Calculations on the initial uptake of (tert-butylimido)tris(dimethylamido)tantalum with no inhibitor on bare Cu(111) surface relative to amorphous SiO₂ with 4.1 OH nm⁻² (gas-phase precursor at a pressure of 10 Pa) with transition-state theory on optB88-vdW//r2SCAN+rVV10 (no better than guessing on published processes) (remark: r2SCAN+rVV10 missed its lab check on sticking probabilities; first steps on ideal surfaces, not a film's selectivity; one patch of a glass that a learned potential made; the slab has a lower form; this approach missed its lab check on selectivity; uptake on Cu(111) may be too high) yield a log10 of the uptake rate ratio of Cu(111) to SiO₂ at 150 °C of -0.7.
With transition-state theory on rev-vdW-DF2//r2SCAN+rVV10, we obtain for the reaction MoO2Cl2 → MoOCl2* + O* at a full inhibitor layer of aniline (bound by aniline → C6H6N* + H*; 2.7 per nm²) on NiSi(010) without adsorbates, in the Pnma convention that takes b as the shortest axis (A = 1.13 nm², P = 10 Pa) (remark: not checked against measurements; the product can fall back, so it assumes a further step that takes 1 s; the slab has a lower form; with estimated vibrations) a log10(net TOF / s⁻¹) at 250 °C, without competing reactions of -7.1, a log10(net TOF / s⁻¹) at 400 °C, without competing reactions of -5.5 and a log10(net TOF / s⁻¹) at 550 °C, without competing reactions of -4.6.
With transition-state theory on ωB97M-V//r2SCAN+rVV10, we obtain for the reaction [C4H9S]* + Ru(tmm)(CO)3 → [C4H9S]Ru(tmm)(CO)2* + CO (Ru(tmm)(CO)3 = tricarbonyl(trimethylenemethane)ruthenium) at a full inhibitor layer of butanethiol (bound by BuSH → C4H9S* + H*; 0.8 per nm²) on bare amorphous HfO2 (1.19 nm² cell, gas at 10 Pa) (remark: not checked against measurements; an unconfirmed saddle; one patch of a glass that a learned potential made; with estimated vibrations) a log10(net TOF / s⁻¹) at 150 °C, without competing reactions of -7.5, a log10(net TOF / s⁻¹) at 250 °C, without competing reactions of -5.3 and a log10(net TOF / s⁻¹) at 350 °C, without competing reactions of -4.5.
Calculations on MoO2Cl2 adsorbed on a full inhibitor layer of (dimethylamino)dimethyl(3,3,3-trifluoropropyl)silane (bound by SiMe2(C2H4CF3)(NMe2) + H* → SiC5H10F3* + C2H7N; 2.1 per nm²), less one molecule per cell, on a-SiO₂ (4.1 OH/nm²) (1.45 nm² surface unit cell) with optB88-vdW//r2SCAN+rVV10 (remark: not checked against measurements; one patch of a glass that a learned potential made; the slab has a lower form) yield an energy of molecular adsorption, with negative values meaning bound of -0.86 eV.
With r2SCAN+rVV10, we obtain for H2 adsorbed on amorphous WO3 with 4.1 OH per nm² (a model of tungsten's native oxide), carrying the product of Mo(C6H6)2 → Mo(C6H6)* + C6H6 (1.46 nm² cell) (remark: one patch of a glass that a learned potential made; the precursor's own reaction is doubtful) a change in the surface-normal dipole moment per cell on adsorption, positive if its positive end is on the vacuum side of -0.01 e Å, a zero-point energy correction to the adsorption energy of 0.06 eV and an adsorption entropy ΔS_ads at 250 °C and 1 bar, harmonic approximation of -80 J/(mol K).
With transition-state theory on r2SCAN+rVV10, we obtain for the reaction MoCl5 → MoCl4* + Cl* at a full inhibitor layer of phenol (bound by phenol → C6H5O* + ½ H2; 5.6 per nm²) on bare TiN(100) (1.78 nm² cell, gas at 10 Pa) (remark: not checked against measurements; from a constrained structure, not a true saddle; the top may be a constrained point on the way into the layer; with estimated vibrations) a lg of the reactive collision probability at the surface at 400 °C of -33.0.
With transition-state theory on r2SCAN+rVV10, we obtain for TiBr4 adsorbed on a full inhibitor layer of (dimethylamino)trimethylsilane (bound by SiMe3(NMe2) → SiC5H14N* + ½ H2; 1.9 per nm²) on Ru (0001), bare (A = 1.57 nm², P = 10 Pa) (remark: not checked against measurements; it binds more strongly between the inhibitors; the adsorbed precursor is ionized, so this holds only at about one per cell; with estimated vibrations) a log₁₀ of the equilibrium fractional surface coverage of the undissociated molecule at 400 °C, reactions excluded of -6.5.
With transition-state theory on ωB97M-V//r2SCAN+rVV10, we obtain for H2 adsorbed on amorphous Si3N4 with 4.3 NH2 and 4.3 NH per nm², carrying the product of Ru(PhEt)(Et-chd) → Ru(PhEt)* + Et-chd (1.16 nm² surface unit cell) (remark: not checked against measurements; includes a rearrangement of the surface; one patch of a glass that a learned potential made; the precursor's own reaction is doubtful; the reference surface relaxed to a lower form; the slab has a lower form) an Arrhenius activation energy Ea,des for desorption of the intact molecule, T = 250 °C of 0.12 eV, a lg(k_des/s⁻¹), molecular desorption, T = 150 °C of 10.9, a lg(k_des/s⁻¹), molecular desorption, T = 250 °C of 11.2, a lg(k_des/s⁻¹), molecular desorption, T = 350 °C of 11.4 and a lg(k_des/s⁻¹), molecular desorption, T = 450 °C of 11.5.